First-principles data

formula & symmetry & system & theory & result & observed \\
\hline
rhombohedral CaFeSb₂O₆ & R3 & - & DFT-PBEsol & volume per atom 13.2 A^3/atom & - \\
tetragonal ordered Mg₀.₂₅Cd₀.₇₅Te & P-4m2 & - & TASK & calculated minimum direct energy gap 2.464 eV & - \\
Y3Pd3CdIn2 & Amm2 & - & DFT (r2SCAN) & average DOS within approximately ±0.2 eV of the Fermi level 0.611 states/eV per atom & - \\
hexagonal Y₃MnAl₃Pb₂ & P-62m & - & AM05 & average DOS within approximately ±0.2 eV of the Fermi level 0.721 states/eV per atom; spin polarisation near the Fermi level -57.31 %; maximum local spin moment 2.135 Bohr magnetons & - \\
orthorhombic Mn₄FePd₃ & Pmmm & - & SevenNet-l3i5 (machine-learned potential) & K_0 160 GPa & - \\
rhombohedral Mn₂Pd₄InBi & R-3m & - & hybrid DFT (HSE06) & average DOS within approximately ±0.2 eV of the Fermi level 0.286 states/eV per atom; spin polarisation near the Fermi level -8.65 %; maximum local spin moment 4.526 Bohr magnetons & - \\
C12H14MnN4O14 & P-1 & at 1 GPa & hybrid DFT (HSE06) & magnetization M 0.11 μ_B/atom & - \\
tetragonal GeS₂ & P4₁2₁2 & - & DFT-PBEsol & conduction-band effective mass 0.62 mₑ & - \\
rhombohedral HfNb₂Si₂C₅ & R3m & -3% equibiaxial strain in (0001) & DFT (r2SCAN) & calculated energy band gap 0.00 eV & - \\
In2ZrSnF10 & C2/m & - & LMBJ & conduction-band effective mass 0.93 mₑ & - \\
orthorhombic HgAs₂ & Pna2₁ & - & LAK & conduction-band effective mass 0.12 mₑ & - \\
orthorhombic Sb₂S₃ & - & +1.5% equibiaxial strain in (100) & mBEEF & calculated minimum direct energy gap 1.611 eV & unstrained Sb2S3 (Pnma): smallest direct gap = 1.72 eV (single crystal, optical absorption) \\